At the PBEsol level, In2Ga2PAs3 (space group Pm, No. 6) shows a V/N of 25 Å3/atom.
According to PBEsol, ZnAl (space group Cmmm, No. 65) has a V/N of 16 Å3/atom.
According to PET-OMat-S (machine-learned potential), Ta4Nb3C7 (space group R-3m, No. 166) (-1% (0001) biaxial strain) has a V/N of 11 Å3/atom.
According to BLYP, In5GaN4As2 (space group P31m, No. 157) has a V/N of 21 Å3/atom.
At the revPBE level, Zr6AlSiC4 (space group P-6m2, No. 187) shows a V/N of 16 Å3/atom.
At the PET-OMAD-S (machine-learned potential) level, TaNbC2 (space group P-6m2, No. 187) (P-6m2 configuration, 25% heteroatomic pairs) shows a V/N of 11 Å3/atom.
At the LDA level, ScNbB4 (space group P6/mmm, No. 191) shows a V/N of 9 Å3/atom.
At the PBEsol level, Cd3ZnTe4 (space group Cm) (+1.5% biaxial strain in the (001) plane) shows a V/N of 33 Å3/atom.